DFT results

We ran r²SCAN on Ru2BeGe in Fm-3m and found that its net magnetization is 0.00 μB/atom.

When monoclinic Fe3NiSi in C2/m is calculated with r²SCAN, the theoretical density is 7.50 g/cm³, the energy above the lowest-energy combination of other phases is 29 meV atom⁻¹, the energy of cohesion is 4.89 eV per atom and the N(EF) is 0.47 per eV per atom.

We ran r2SCAN+rVV10 on tetragonal Bi2Eu3F4S4 in I4/mmm and found that its ΔEf is -2.54 eV per atom.

When the (11-20) surface plane of hexagonal CoIn8 in P-62m is calculated with r²SCAN, the E_surf is 0.58 J/m^2.

When cubic As4Si3 in P-43m is calculated with r²SCAN, the theoretical density is 4.20 g/cm³, the energy above the lowest-energy combination of other phases is 68 meV atom⁻¹ and the energy of cohesion is 3.68 eV per atom.

We ran HSE06 on cubic O6TlY3 in Ia-3 and found that its mean atomic volume is 14.8 A^3/atom.

We ran r2SCAN+rVV10 on TiIrSn in F-43m and found that its ΔEf is -0.66 eV per atom.

When the (110) surface plane of tetragonal Si4Th2Zr3 in P4_12_12 is calculated with RPBE (remark: on (110), with the saddle 1.21 eV below the gas), the DFT-RPBE N2 dissociation barrier starting from the gas-phase molecule is 0.00 eV.

When interstitial Ca in SnSe5 in C2/m is calculated with the study of a defect (r2SCAN+rVV10, against HSE06's band edges), the ΔEf of the defect at midgap under optimal growth conditions for its formation is 0.64 eV and the ΔEf of the interstitial (EF at mid-gap, μ of the pure element) is -4.03 eV.

When monoclinic FeLaO6SnSr in Pc is calculated with r2SCAN+U, the mean atomic volume is 12.8 A^3/atom.

When orthorhombic Al8Co2Fe in Immm is calculated with r²SCAN, the mean energy for a set of vacant lattice sites is 0.21 eV.

When cubic Co4MnNb in F-43m is calculated with r²SCAN, the largest atomic magnetic moment is 3.64 μB, the magnetic polarization J is 1.46 T, the magnitude of the spin polarization at the Fermi level is 35 % and the energy gain of the FM state over the most stable alternative spin configuration is 76 meV per magnetic atom.

We ran optB86b-vdW on tetragonal Cu4Te4Zr in I-42m and found that its theoretical density is 6.39 g/cm³ and its energy above the lowest-energy combination of other phases is 59 meV atom⁻¹.

We ran r²SCAN on orthorhombic MnTcTi4 in Pmmn and found that its elongation of the equilibrium crystal shape is 1.03, its flatness of the equilibrium crystal shape is 1.006, its average surface energy of the equilibrium crystal shape is 2.10 J/m^2, its formation energy at a particle size of 5 nm is 0.029 eV per atom and its sphericity Ψ of the equilibrium particle shape is 0.94.

We ran r²SCAN on Sc8PtIn23 in P4/mmm and found that its shear modulus μ is 34 GPa and its Young's modulus of elasticity is 89 GPa.

When monoclinic Ag2CdGeSe3Te in Cm is calculated with r2SCAN+rVV10, the theoretical density is 5.84 g/cm³, the energy above the lowest-energy combination of other phases is 40 meV atom⁻¹ and the energy of cohesion is 3.08 eV per atom.